| Compound | Space group | Case | Functional | Lowest optical phonon at the zone centre (negative if imaginary) [cm⁻¹] |
|---|---|---|---|---|
| tetragonal CoCu8 | I4/mmm, #139 | constrained to the CoNi8 lattice | PET-OMat-S (machine-learned potential) | 168.9 |